DFT results

With HSE06 hybrid DFT, we obtain for a vacant O site with nitrogen introduced, located close to where amorphous Al2O3 meets the (001) face of bixbyite In2O3 (within non-crystalline Al2O3, 5.2 Å from interface no. 1) (remark: one site in one model; the passivant doesn't stay bonded at the defect; this method missed its lab check) an isotropic N-14 hyperfine coupling constant of the atom with the largest spin density, charge state +4 of 13.7 MHz. With HSE06 hybrid DFT, we obtain for an O vacancy with added N near the interface of amorphous Al2O3 on amorphous InGaZnO4 (0.2 Å into the amorphous InGaZnO4 from interface 1) (remark: one site in one model; this method missed its lab check) an isotropic N-14 hyperfine coupling constant of the atom with the largest spin density, charge state +2 of 34.9 MHz.